DFT results

- Mg3Y3PdCuAl (P3), neutral Y interstitial, 27-atom cell, from the pure elements: PBEsol formation energy 2.54 eV
- Al4CoIr2La (R-3m), neutral Vac_Al (4-fold site), 32-atom cell, from the pure elements: SevenNet-l3i5 (machine-learned potential) formation energy 1.97 eV
- KH3Cu2Se2O10 (C2/m), neutral Vac_H (2-fold site), 36-atom cell, from the pure elements: r2SCAN+D3(BJ) (remark: doubtful) formation energy 2.49 eV
- O2I (P21/c), neutral Vac_O (site 4 of 4), 24-atom cell, O-rich: r2SCAN+D3(BJ) formation energy 1.21 eV